Computed values

- bare W(110), O atom (bonded to C, and to 2 W of the surface) of intact adsorbed CF3COOH, coverage 0.88 per nm²: r²SCAN ΔSCF on r²SCAN+rVV10 geometries (remark: not checked against measurements) core-level O 1s binding-energy shift (relative to O bonded to C in gaseous CF3COOH, after adding the adsorbate-free surface's work function) -2.83 eV, initial-state part of the O 1s shift (relative to O bonded to C in gaseous CF3COOH, after adding the adsorbate-free surface's work function) 1.25 eV, final-state (screening) part of the O 1s shift (relative to O bonded to C in gaseous CF3COOH, after adding the adsorbate-free surface's work function) -4.08 eV
- hydroxylated bixbyite Y2O3(111) surface with 3.1 bridging OH groups per nm², O atom (in ClMoO2; bonded to Mo, and to Y of the surface) of reacted MoO2Cl2 (split into ClMoO2 (on O and Y) and Cl (on Y)), adsorbed at an areal density of 0.52/nm²: r²SCAN ΔSCF on r²SCAN+rVV10 geometries (remark: not checked against measurements; other products may be lower) core-level O 1s binding-energy shift (relative to O bonded to Mo in gaseous MoO2Cl2) -4.28 eV, initial-state part of the O 1s shift (relative to O bonded to Mo in gaseous MoO2Cl2) -2.82 eV, final-state (screening) part of the O 1s shift (relative to O bonded to Mo in gaseous MoO2Cl2) -1.46 eV
- orthorhombic Hf0.5Zr0.5O2 between TiN(111) electrodes with 5.6 more O per nm², O atom (bonded to 1 Si at 1.65 Å, 1 Zr at 2.11 Å and 1 Hf at 2.12 Å; bonded to the added Si; 3.8 Å into the orthorhombic Hf0.5Zr0.5O2 from the electrode's outer plane that the polarization points away from) at Si on Zr's site (3.2 Å into the orthorhombic Hf0.5Zr0.5O2 from the electrode's outer plane that the polarization points away from) in a stack: r²SCAN ΔSCF (remark: atoms' shifts narrowly missed their lab check; one small model of the interface; the oxide has a head-to-head domain wall) core-level O 1s binding-energy shift (relative to the same atom without the defect) 1.13 eV
- rutile germanium dioxide (P4_2/mnm), (v_O + H_i) complex, charge +1, atom: O with 3 Ge at 1.79 to 1.88 Å, 3.9 Å from the defect: PBEsol ΔSCF on r²SCAN geometries (remark: such values missed their lab check; the H fills the vacancy) core-level O 1s binding-energy shift (relative to the perfect crystal) 0.75 eV
- amorphous In-Zn oxide (In:Zn = 1:1), O atom (neighbours Zn at 2.06 Å (which has 4 O), Zn at 2.17 Å (5 O), In at 2.22 Å (6 O), In at 2.29 Å (6 O), In at 2.29 Å (6 O)), defect-free, quenched sample 6: LAK ΔSCF on r²SCAN geometries (remark: not checked against measurements; a learned potential made the glass) core-level O 1s binding-energy shift (relative to its element's mean in the defect-free film) -0.18 eV
- amorphous indium-zinc oxide (1:5 In:Zn), O atom (of a hydroxyl; neighbours Zn at 1.99 Å (which has 4 O), Zn at 2.04 Å (4 O), Zn at 2.07 Å (5 O); H at 0.999 Å; 1.0 Å from the defect) at interstitial H (charge +1; as a hydroxyl; nearest metals Zn at 2.3 Å, Zn at 2.4 Å, Zn at 2.6 Å, Zn at 2.7 Å and Zn at 2.8 Å): LAK ΔSCF on r²SCAN geometries (remark: a learned potential made the glass; includes a lasting rearrangement of the glass; without the cell's charged background, about 0.2 eV higher per unit of positive charge) core-level O 1s binding-energy shift (relative to its element's mean in the defect-free film) 1.01 eV
- amorphous InGaZnO_x (In/Ga/Zn molar ratio 5/1/6), hydroxyl's O at interstitial H (charge +1): LAK ΔSCF on r²SCAN geometries (remark: a learned potential made the glass; without the cell's charged background, about 0.2 eV higher per unit of positive charge; some sites aren't minima in HSE06; some sites include a lasting rearrangement of the glass) core-level O 1s binding-energy shift (relative to its element's mean in the defect-free film, mean over 30 sites) 1.71 eV, core-level O 1s binding-energy shift (relative to its element's mean in the defect-free film, lowest of 30 sites) 0.91 eV, core-level O 1s binding-energy shift (relative to its element's mean in the defect-free film, highest of 30 sites) 2.26 eV, core-level O 1s binding-energy shift (relative to its element's mean in the defect-free film, mean over the 11 sites where it's bonded to 2 In and 1 Zn) 1.66 eV, core-level O 1s binding-energy shift (relative to its element's mean in the defect-free film, mean over the 7 sites where it's bonded to 3 In) 1.73 eV, core-level O 1s binding-energy shift (relative to its element's mean in the defect-free film, mean over the 8 sites where it's bonded to 1 In and 2 Zn) 1.72 eV
- a-ZrO2/a-Al2O3 stack, O atom (bonded to 1 H at 0.97 Å and 3 Zr at 2.18 to 2.31 Å; bonded to the added H; 4.0 Å into the amorphous ZrO2 from the interface) at interstitial H (charge +1; 4.1 Å into the amorphous ZrO2 from the interface) in a stack: r²SCAN ΔSCF on HSE06 geometries (remark: atoms' shifts narrowly missed their lab check; one small model of the interface) core-level O 1s binding-energy shift (relative to the mean line inside the amorphous ZrO2 without the defect) 2.09 eV
- amorphous indium-zinc oxide (1:2 In:Zn), O atom (of a hydroxyl; neighbours Zn at 1.98 Å (which has 4 O), Zn at 2.07 Å (4 O), Zn at 2.08 Å (4 O); H at 1.003 Å; 1.0 Å from the defect) at interstitial H (charge -1; as a hydroxyl; nearest metals Zn at 2.2 Å, Zn at 2.4 Å, Zn at 2.5 Å, Zn at 2.5 Å and Zn at 2.6 Å): LAK ΔSCF on r²SCAN geometries (remark: a learned potential made the glass; it may ionize in a larger cell; metals trap two of the electrons, and in HSE06 such forms are almost never as stable as charge +1; includes a lasting rearrangement of the glass; without the cell's charged background, about 0.2 eV higher per unit of positive charge) core-level O 1s binding-energy shift (relative to its element's mean in the defect-free film) 1.66 eV
- hexagonal lanthanum oxide, (N_O + Y_La) complex, charge -1, on the O site with 6 La at 2.73 Å, atom: O with 1 Y at 2.35 Å and 3 La at 2.35 Å, 2.3 Å from the defect: HSE06 ΔSCF on r²SCAN geometries (remark: such values missed their lab check) core-level O 1s binding-energy shift (relative to the same site in the perfect crystal) -0.12 eV, core-level O 1s binding-energy shift (relative to the mean over O's sites in the perfect crystal) 0.01 eV
- SiO2 on Si(001), O atom (bonded to 2 Si at 1.61 to 1.66 Å with an angle of 135°; 3.6 Å from the defect's centre; 0.5 Å into the Si from the interface) at a Si dangling bond (backed by three Si, a model of the Pb1 centre) with Sb in place of the Si (charge 0; 0.3 Å into the Si from the interface) in a stack: HSE06 ΔSCF (remark: atoms' shifts narrowly missed their lab check; one small model of the interface) core-level O 1s binding-energy shift (relative to the same atom without the defect) 0.04 eV
- a-HfO2/a-InGaZnO4 stack, O atom (bonded to 1 H at 0.99 Å and 3 Hf at 2.13 to 2.67 Å; bonded to the added H; 2.6 Å into the amorphous HfO2 from the interface) at interstitial H (charge +1; 1.7 Å into the amorphous HfO2 from the interface) in a stack: r²SCAN ΔSCF on HSE06 geometries (remark: atoms' shifts narrowly missed their lab check; one small model of the interface) core-level O 1s binding-energy shift (relative to the mean line inside the amorphous HfO2 without the defect) 1.68 eV
- amorphous InGaZnO_x (In/Ga/Zn molar ratio 1/4/1), hydroxyl's O at interstitial H (charge +1): HSE06 ΔSCF on r²SCAN geometries (remark: a learned potential made the glass; without the cell's charged background, about 0.2 eV higher per unit of positive charge; some sites include a lasting rearrangement of the glass) core-level O 1s binding-energy shift (relative to its element's mean in the defect-free film, mean over 32 sites) 1.41 eV, core-level O 1s binding-energy shift (relative to its element's mean in the defect-free film, lowest of 32 sites) 0.57 eV, core-level O 1s binding-energy shift (relative to its element's mean in the defect-free film, highest of 32 sites) 2.21 eV, core-level O 1s binding-energy shift (relative to its element's mean in the defect-free film, mean over the 7 sites where it's bonded to 2 Ga) 1.50 eV, core-level O 1s binding-energy shift (relative to its element's mean in the defect-free film, mean over the 6 sites where it's bonded to 1 Ga and 1 Zn) 1.45 eV, core-level O 1s binding-energy shift (relative to its element's mean in the defect-free film, mean over the 6 sites where it's bonded to 1 In and 1 Ga) 1.36 eV
- amorphous InGaZnO_x (In/Ga/Zn molar ratio 4/1/1), O atom (of a hydroxyl; neighbours Ga at 1.94 Å (which has 4 O), In at 2.20 Å (3 O), In at 2.32 Å (6 O); H at 1.019 Å; 1.02 Å from the defect) at interstitial H (charge -1; as a hydroxyl; nearest metals Ga at 2.5 Å, Ga at 2.5 Å, In at 2.6 Å, In at 2.7 Å and In at 2.8 Å): HSE06 ΔSCF on r²SCAN geometries (remark: a learned potential made the glass; the structure isn't a minimum in HSE06; metals trap two of the electrons, and in HSE06 such forms are almost never as stable as charge +1; without the cell's charged background, about 0.2 eV higher per unit of positive charge) core-level O 1s binding-energy shift (relative to its element's mean in the defect-free film) 1.98 eV
- amorphous indium-zinc oxide (2:1 In:Zn), O atom (neighbours Zn at 1.88 Å (which has 4 O), In at 2.09 Å (5 O), In at 2.13 Å (6 O); 3.49 Å from the defect) at an O vacancy (charge +2; the missing O was bonded to 3 In; nearest metals In at 2.1 Å, In at 2.5 Å, In at 2.8 Å, Zn at 3.0 Å and Zn at 3.3 Å): LAK ΔSCF on r²SCAN geometries (remark: not checked against measurements; a learned potential made the glass; includes a lasting rearrangement of the glass; without the cell's charged background, about 0.2 eV higher per unit of positive charge) core-level O 1s binding-energy shift (relative to its element's mean in the defect-free film) -0.21 eV
- amorphous indium-gallium oxide (1:2 In:Ga), O atom (of a hydroxyl; neighbours Ga at 2.06 Å (which has 6 O), Ga at 2.08 Å (4 O), In at 2.23 Å (6 O); H at 1.034 Å; 1.03 Å from the defect) at interstitial H (charge -1; as a hydroxyl; nearest metals In at 2.5 Å, In at 2.5 Å, Ga at 2.5 Å, Ga at 2.6 Å and In at 2.6 Å): r²SCAN ΔSCF (remark: a learned potential made the glass; metals trap two of the electrons, and in HSE06 such forms are almost never as stable as charge +1; without the cell's charged background, about 0.2 eV higher per unit of positive charge) core-level O 1s binding-energy shift (relative to its element's mean in the defect-free film) 0.30 eV
- a-SiO2/a-InGaZnO4 stack, O atom (bonded to 1 H at 1.03 Å and 2 Si at 1.72 to 1.74 Å; bonded to the added H; 3.4 Å into the amorphous SiO2 from the interface) at interstitial H (charge +1; 4.1 Å into the amorphous SiO2 from the interface) in a stack: PBEsol ΔSCF on HSE06 geometries (remark: atoms' shifts narrowly missed their lab check; one small model of the interface; includes this model's interface dipole) core-level O 1s binding-energy shift (relative to the mean line inside the amorphous InGaZnO4 without the defect) 4.39 eV, initial-state part of the O 1s shift (relative to the mean line inside the amorphous InGaZnO4 without the defect) 2.58 eV, final-state (screening) part of the O 1s shift (relative to the mean line inside the amorphous InGaZnO4 without the defect) 1.81 eV
- amorphous InGaZnO_x (In/Ga/Zn molar ratio 3/2/1), O atom (neighbours In at 2.02 Å (which has 4 O), In at 2.07 Å (5 O), In at 2.19 Å (5 O); 2.58 Å from the defect) at an O vacancy (charge +2; the missing O was bonded to 4 In; nearest metals In at 2.3 Å, In at 2.5 Å, In at 2.6 Å, In at 2.9 Å and In at 3.2 Å): LAK ΔSCF on r²SCAN geometries (remark: not checked against measurements; a learned potential made the glass; without the cell's charged background, about 0.2 eV higher per unit of positive charge) core-level O 1s binding-energy shift (relative to its element's mean in the defect-free film) 0.40 eV
- HfO2/SiO2 bilayer on (001)-oriented Si0.5Ge0.5 epitaxially strained to the Si lattice, O atom (bonded to 3 Hf at 1.97 to 2.27 Å; 3.6 Å into the amorphous HfO2 from the SiO2/HfO2 interface nearest the channel's lower face) in a stack: HSE06 ΔSCF (remark: atoms' shifts narrowly missed their lab check; one small model of the interface; the alloy is an ordered stand-in; includes this model's interface dipole) core-level O 1s binding-energy shift (relative to the mean line inside the amorphous SiO2 on the channel's upper face) -1.38 eV
- hydroxylated MgO(111), with 13.1 bridging OH per nm², O atom (in C5H7O2, which has no bond to the surface; bonded to C; accepting 2 H bonds from O; one of 2 alike) of reacted acetylacetone (enol) (split into C5H7O2 (with no bond to the surface) and H (on O)), coverage 1.09 per nm²: r²SCAN ΔSCF on r²SCAN+rVV10 geometries (remark: not checked against measurements; other products may be lower) core-level O 1s binding-energy shift (relative to O bonded to C in gaseous Hacac) -2.75 eV, initial-state part of the O 1s shift (relative to O bonded to C in gaseous Hacac) -1.74 eV, final-state (screening) part of the O 1s shift (relative to O bonded to C in gaseous Hacac) -1.01 eV
- a-Al2O3/a-InGaZn4O7 stack, O atom (bonded to 2 Al at 1.74 to 1.76 Å and 1 Zn at 1.93 Å; bonded to the added Zn; 3.1 Å into the amorphous Al2O3 from the interface) at Zn on Al's site (charge -1; 2.1 Å into the amorphous Al2O3 from the interface) in a stack: PBEsol ΔSCF on HSE06 geometries (remark: atoms' shifts narrowly missed their lab check; one small model of the interface) core-level O 1s binding-energy shift (relative to the mean line inside the amorphous Al2O3 without the defect) -0.13 eV, initial-state part of the O 1s shift (relative to the mean line inside the amorphous Al2O3 without the defect) 0.00 eV, final-state (screening) part of the O 1s shift (relative to the mean line inside the amorphous Al2O3 without the defect) -0.13 eV
- amorphous In-Ga-Zn oxide (In:Ga:Zn = 1:1:2), O atom (neighbours Zn at 1.90 Å (which has 3 O), Ga at 1.90 Å (4 O), Zn at 2.02 Å (4 O); 3.12 Å from the defect) at an O vacancy with one H 3.7 Å away (charge -1; as H on metal; the missing O was bonded to 2 Ga and 1 Zn; the metals nearest to the vacant site are Zn at 1.4 Å, In at 1.9 Å, Zn at 2.3 Å, Ga at 3.0 Å and Zn at 3.3 Å): r²SCAN ΔSCF (remark: not checked against measurements; a learned potential made the glass; metals trap two of the electrons, and in HSE06 such forms are almost never as stable as charge +1; without the cell's charged background, about 0.2 eV higher per unit of positive charge) core-level O 1s binding-energy shift (relative to its element's mean in the defect-free film) 0.03 eV
- amorphous indium-zinc oxide (1:3 In:Zn), O atom (neighbours Zn at 1.88 Å (which has 3 O), Zn at 1.95 Å (4 O), Zn at 1.99 Å (4 O), Zn at 2.00 Å (4 O); 3.8 Å from the defect) at an O vacancy with one H 3.4 Å away (charge -1; as H on metal; the missing O was bonded to 3 In and 1 Zn; the metals nearest to the vacant site are In at 1.7 Å, Zn at 2.0 Å, Zn at 2.2 Å, Zn at 2.7 Å and Zn at 3.0 Å): r²SCAN ΔSCF (remark: not checked against measurements; a learned potential made the glass; it may ionize in a larger cell; metals trap two of the electrons, and in HSE06 such forms are almost never as stable as charge +1; without the cell's charged background, about 0.2 eV higher per unit of positive charge) core-level O 1s binding-energy shift (relative to its element's mean in the defect-free film) 0.75 eV
- a-Al2O3/a-In3GaZn2O8 stack, O atom (bonded to 1 H at 0.97 Å, 1 Al at 2.08 Å, 1 Zn at 2.08 Å and 1 Ga at 2.12 Å; bonded to the added H; 0.6 Å into the amorphous In3GaZn2O8 from the interface) at Ti on In's site with added H (charge +2; 1.9 Å into the amorphous In3GaZn2O8 from the interface) in a stack: PBEsol ΔSCF on HSE06 geometries (remark: atoms' shifts narrowly missed their lab check; one small model of the interface) core-level O 1s binding-energy shift (relative to the same atom without the defect) 2.13 eV, initial-state part of the O 1s shift (relative to the same atom without the defect) 1.74 eV, final-state (screening) part of the O 1s shift (relative to the same atom without the defect) 0.39 eV
- HfO2/Si(001), O atom (bonded to 1 Si at 1.63 Å and 1 Hf at 2.07 Å with an angle of 137°; 3.6 Å from the defect's centre; 0.9 Å into the amorphous HfO2 from the interface) at a Si dangling bond (backed by three Si) with added Cl (charge 0; at the interface) in a stack: PBEsol ΔSCF on HSE06 geometries (remark: atoms' shifts narrowly missed their lab check; one small model of the interface) core-level O 1s binding-energy shift (relative to the same atom without the defect) -0.37 eV, initial-state part of the O 1s shift (relative to the same atom without the defect) -0.40 eV, final-state (screening) part of the O 1s shift (relative to the same atom without the defect) 0.03 eV
- a-Al2O3/a-SiO2 stack, O atom (bonded to 3 Al at 1.78 to 1.89 Å; 3.0 Å from the defect's centre; 3.1 Å into the amorphous Al2O3 from the interface) at an O vacancy with added 2 H (charge 0; 1.3 Å into the amorphous Al2O3 from the interface) in a stack: PBEsol ΔSCF on HSE06 geometries (remark: atoms' shifts narrowly missed their lab check; one small model of the interface) core-level O 1s binding-energy shift (relative to the mean line inside the amorphous Al2O3 without the defect) -0.39 eV, initial-state part of the O 1s shift (relative to the mean line inside the amorphous Al2O3 without the defect) -0.14 eV, final-state (screening) part of the O 1s shift (relative to the mean line inside the amorphous Al2O3 without the defect) -0.25 eV
- amorphous In-Ga-Zn oxide (In:Ga:Zn = 2:3:1), O atom (neighbours Ga at 1.82 Å (which has 4 O), Ga at 1.87 Å (4 O), Ga at 2.00 Å (4 O); 2.47 Å from the defect) at an O vacancy holding one H (charge -1; as H on metal; the missing O was bonded to 1 In, 2 Ga and 1 Zn; nearest metals In at 1.6 Å, Ga at 2.0 Å, Ga at 2.1 Å, Zn at 2.7 Å and Ga at 3.5 Å): LAK ΔSCF on r²SCAN geometries (remark: not checked against measurements; a learned potential made the glass; it may ionize in a larger cell; metals trap two of the electrons, and in HSE06 such forms are almost never as stable as charge +1; without the cell's charged background, about 0.2 eV higher per unit of positive charge) core-level O 1s binding-energy shift (relative to its element's mean in the defect-free film) 0.36 eV
- bare 4H-SiC(11-20), O atom (in CH3O; bonded to C, and to Si of the surface) of reacted MeOH (split into CH3O (on Si) and H (on C)), adsorbed at an areal density of 0.93/nm²: HSE06 ΔSCF on r²SCAN+rVV10 geometries (remark: not checked against measurements; other products may be lower) core-level O 1s binding-energy shift (relative to O bonded to H and C in gaseous MeOH) -2.53 eV
- amorphous Ga-Zn oxide (Ga:Zn = 1:5), O atom (of a hydroxyl; neighbours Zn at 1.97 Å (which has 4 O), Zn at 2.04 Å (4 O), Zn at 2.12 Å (5 O); H at 0.987 Å; 0.99 Å from the defect) at interstitial H (charge +1; as a hydroxyl; nearest metals Zn at 2.4 Å, Zn at 2.4 Å, Zn at 2.5 Å, Zn at 2.5 Å and Zn at 2.7 Å): HSE06 ΔSCF on r²SCAN geometries (remark: a learned potential made the glass; without the cell's charged background, about 0.2 eV higher per unit of positive charge) core-level O 1s binding-energy shift (relative to its element's mean in the defect-free film) 1.30 eV
- SiO2/GaN stack with interfaces on the polar GaN faces, O atom (bonded to 1 Si at 1.65 Å and 2 Ga at 1.98 to 2.00 Å; 3.0 Å from the defect's centre; 0.6 Å into the amorphous SiO2 from the interface at the Ga face (0001) of GaN) at an N vacancy with added O (charge +1; 1.3 Å into the GaN from the interface at the Ga face (0001) of GaN) in a stack: HSE06 ΔSCF (remark: atoms' shifts narrowly missed their lab check; one small model of the interface) core-level O 1s binding-energy shift (relative to the same atom without the defect) 0.79 eV
- H-terminated Si(100)-(2×1) (one H per dimer atom), O atom (in C2HCoO2; bonded to C; one of 2 alike) of the adsorbed product of the step Si-H* + CoCp(CO)2 → Si-Co(CO)2* + CpH, adsorbed at an areal density of 0.85/nm²: HSE06 ΔSCF on r²SCAN+rVV10 geometries (remark: not checked against measurements; the product may have lower forms) core-level O 1s binding-energy shift (relative to O bonded to C in gaseous CoCp(CO)2) -1.80 eV
- monoclinic HfO2 (P21/c), Ta on Hf's site next to Zr on Hf's site, charge +1, atom: O with 1 Ta at 2.05 Å, 2 Hf at 2.19 to 2.29 Å and 1 Zr at 2.33 Å, 2.1 Å from the defect: r²SCAN ΔSCF (remark: such values missed their lab check) core-level O 1s binding-energy shift (relative to the same site in the perfect crystal) 0.38 eV, core-level O 1s binding-energy shift (relative to the mean over O's sites in the perfect crystal) 0.63 eV, initial-state part of the O 1s shift (relative to the same site in the perfect crystal) 0.52 eV, final-state (screening) part of the O 1s shift (relative to the same site in the perfect crystal) -0.14 eV